Within GGA-PBEsol, the band of the umbrella of CH3 bonded to N (2 modes per cell) at the reacting site before the step O-H* + (O)2Hf(C5H5)(NMe2)* → (O)3Hf(C5H5)* + HNMe2 (earlier: HfCp(NMe2)3 binds at O-H and loses NMe2 as HNMe2, then the grafted group loses NMe2 as HNMe2 to another O-H) on amorphous SiO2 with 4.1 OH per nm² (1.5 nm² cell) (remark: such values missed their lab check in r2SCAN+rVV10; one small patch, and a learned potential made the glass) is found to have an intensity-weighted band center in the harmonic approximation of 1382 cm-1.